Simulation summary

formula, case, functional, remark, quadrupole coupling eQVzz/h of ¹⁷O [MHz]
rutile TiO₂, "complex of an Al-on-Ti substitution and a vacancy on the O sublattice, charge 0, spin 1/2, about C1 symmetry, nucleus: O with 3 Ti at 1.86 to 2.00 Å, 2.0 Å from the atom with the most spin", DD-PBE0 on HSE06 geometries, "the sign means little, as η is near 1", 1.07